Computed values

With HSE06, we obtain for Pb$_{2}$BI$_{7}$ [No. 1] a computed direct band gap of 3.28 eV.
With r2SCAN, we obtain for B1 Pt3 Tc1 [P-3m1, trigonal] a formation energy per atom of -0.18 eV per atom.
With HSE06, we obtain for CuBiTe$_{2}$ [No. 164] a computed E$_{gap}$ of 0.96 eV.
With r2SCAN+rVV10, we obtain for Ag3TaSe4 [P-43m] a formation energy per atom of -0.43 eV per atom.
With r2SCAN+rVV10, we obtain for NbAgTe$_{2}$ [No. 186] a ρ$_{calc}$ of 7.63 g/cm3 and an atomisation energy per atom of 4.05 eV per atom.
Calculations on Pt$_{2}$Ba$_{2}$Li [No. 15] with r2SCAN yield a cell volume per atom of 26.0 A^3/atom.
With r2SCAN, we obtain for bcc Fe [No. 229] a largest atom-resolved magnetic moment of 2.81 Bohr magnetons, a net magnetization of 2.62 T, an abs(P(E$_{F}$)) of 66 % and a lowest energy among non-FM spin configurations, referenced to FM of 141 meV per magnetic atom. When Fe (Im-3m) is measured, the ordered moment is 2.175 μB (α, for Fe, 300 K, spin moment) and the saturation magnetisation is 2.202 T.
With our DFT code (r2SCAN), we obtain for 10^18.56 cm⁻³ K-doped SnS from growth at 300 °C and anion share 1 a log10 of the hole concentration in cm⁻³ of 19.46 and a supersaturation (μ − μ$_{sat}$) of 0.0416 eV.
Calculations on the (0 0 1) face of Re$_{2}$SrP$_{2}$ [No. 139] with r2SCAN yield a vacuum work function of 1.73 eV.
With r2SCAN linear response, mean field, we obtain for MnIBr [P2221] (transition: Néel) a mean-field Néel temperature T_N from linear-response theory of 260 K.
With HSE06+D3, we obtain for alpha-quartz GeO2 [P3121] (no spin) a computed direct band gap of 5.62 eV and a ρ$_{calc}$ of 4.32 g/cm3. Experiment gives GeO2 (hexagonal quartz-like, P3121) a density of 4.28 g/cm³. Experiment gives GeO2 (hexagonal, quartz type, P3121) a band gap of 6.6 eV.
Calculations on AlVO4 [R32] with r2SCAN+rVV10 yield a net spin moment of 0.00 μB/atom.
Calculations on C: diamond with 4 H added, in charge state −1, structure f7be8d with our DFT code (PBEsol) yield a total energy change from the initial state of -4.36 eV.
With PBEsol, we obtain for L21 SnTaCo$_{2}$ a weighted surface energy γ̄ (Wulff shape) of 1.70 J/m2, a degree of flatness of the equilibrium particle shape of 1, an elongation ratio of the Wulff shape of 1 and a formation energy of a 5 nm nanoparticle of 0.034 eV per atom.
Calculations on BaCe2Rh6 [R-3m] with PBE yield a cell volume per atom of 19.0 A^3/atom.
Calculations on zinc-blende BePo [No. 216] with HSE06 yield a computed direct band gap of 2.53 eV, a ρ$_{calc}$ of 7.25 g/cm3 and an energy above the convex hull of competing phases of -152 meV atom⁻¹. When BePo (F-43m) is measured, the density is 7.3 g/cm³ (sphalerite).
With r2SCAN, we obtain for MgSrSi$_{2}$O$_{6}$ [No. 2] a cell volume per atom of 12.5 A^3/atom.
With HSE06, we obtain for AlO(OH) [Cmc21] a computed direct band gap of 7.24 eV.
With PBE, we obtain for BaAu [Cmcm] a ρ$_{calc}$ of 8.06 g/cm3, an energy above the convex hull of competing phases of 5 meV atom⁻¹, an atomisation energy per atom of 3.21 eV per atom and a DOS at the Fermi level of 0.73 per eV per atom.
Calculations on half-Heusler RuZrSb with r2SCAN yield a ρ$_{calc}$ of 8.29 g/cm3, an energy above the convex hull of competing phases of 60 meV atom⁻¹, an atomisation energy per atom of 5.51 eV per atom and a DOS at the Fermi level of 1.32 per eV per atom.
Calculations on Ba2CuO2I [C2/m] with r2SCAN+rVV10 yield a ρ$_{calc}$ of 4.72 g/cm3, an energy above the convex hull of competing phases of 33 meV atom⁻¹ and an atomisation energy per atom of 4.76 eV per atom.
Calculations on the (0 1 0) face of AlNi$_{4}$Sr [No. 65] (spin polarization neglected) with r2SCAN yield a surface energy σ of 1.57 J/m2.
With VASP (PBEsol), we obtain for 10^18.5 cm⁻³ Nb-doped MoTe$_{2}$ from growth at 800 °C and anion share 0.3 a log10 of the hole concentration in cm⁻³ of 18.37 and a supersaturation (μ − μ$_{sat}$) of -0.919 eV.
Calculations on Ge:Ga ([Ga] = 10^20.47 cm⁻³) grown at 900 °C with VASP (PBEsol with hybrid band edges) yield a log10 of the hole concentration in cm⁻³ of 20.47 and an acceptor ionization energy of 0.00817 eV.